crystal, case, theory, remark, smallest bond length d(Al–N) [Å], maximum Al–N bond length [Å], distance from surface Al to the bonded N atom of the adsorbate [Å]
clean (10-10) surface of AlN, "surface Al atom (bonded to 3 N, and to N of the adsorbate; 0.1 Å above the adsorbate-free surface's top heavy atom) beside the adsorbed product of the step SiMe3(NMe2) → SiMe3* + NMe2*, surface concentration Γ = 1.08 nm⁻²", r²SCAN+rVV10, the product may have lower forms, 1.89, 1.97, 1.83